Calculations on a bilayer of α-In2Se3-type Ga2S3 (fourfold side down) on α-In2Se3-type Ga2S3 (fourfold side up) in AcBbA CbBaC stacking (stacking notation starts at the bottom, capitals mark anions) with optB86b-vdW (remark: not checked against measurements) yield a valence band maximum relative to the vacuum above of -6.925 eV and a conduction band minimum relative to the vacuum above of -5.382 eV. With RPBE + dilute-defect thermodynamics, we obtain for a vacancy on the aluminum sublattice in Al₃Ni in Pnma (Al site at Wyckoff position 8d) (remark: not checked against measurements) an effective formation energy at low temperature (stoichiometric crystal) of 1.42 eV. Calculations on Cu in Fm-3m (stretched along [100] with all other stress components relaxed to a constant 4 GPa hydrostatic pressure, stress and strain in excess of their hydrostatic values) with DFT-r2SCAN (remark: past the first instability in r2SCAN) yield a shortest Cu-Cu distance (among the unstrained crystal's neighbours, at the highest stress) of 2.34 Å and a longest Cu-Cu distance (among the unstrained crystal's neighbours, at the highest stress) of 2.95 Å. Calculations on a Ga atom (neighbours O at 1.88, 1.89, 1.97 and 2.02 Å; H at 1.68 Å; nearest metal Ga at 2.96 Å; 1.68 Å from the defect) at an O vacancy holding two H (charge +1; as two H on metals; the missing O was bonded to 1 In and 3 Ga; nearest metals Ga at 2.1 Å, Ga at 2.3 Å, In at 2.3 Å, Ga at 2.9 Å and In at 3.6 Å) in indium gallium oxide (amorphous, 1 In per 5 Ga) with DFT-r2SCAN (remark: a learned potential made the glass; the structure isn't a minimum in HSE06; this form is never the stable one in HSE06) yield a net s spin on the atom (in its PAW sphere) of 0.001 electrons, a net p spin on the atom (in its PAW sphere) of 0.002 electrons and a net d spin on the atom (in its PAW sphere) of 0.000 electrons.